DFT results

DFT-PBEsol run on Na3LiV4O12 (C2) finished: average nearest-neighbor distance around Na (CN = 6) = 2.426 angstrom, average nearest-neighbor distance around Li (CN = 6) = 2.223 angstrom